Computed values

- ordered Hf₁.₅Zr₁.₅C₂ (P3m1): MACE-MPA-0 (machine-learned potential) formation energy -0.73 eV per atom